Computed values

Si(100)-(2×1) surface with every surface dimer terminated by one F per atom, etch step (*Si)2(*SiF)Si• + CH3F(g) → (*Si)2(*SiF)SiF + CH3(g) (the dangling bond taking F from CH3F), 1.18 nm² slab cell by HSE06-D3(BJ)//r2SCAN+rVV10 with a CCSD(T) cluster correction (remark: not checked against measurements) → adsorption energy before reaction (negative if bound) -0.38 eV, reaction energy (from the separated reactants to the separated products) -0.88 eV, reaction energy (from the separated reactants to the adsorbed products, before desorption) -1.02 eV, desorption energy of the gaseous product 0.14 eV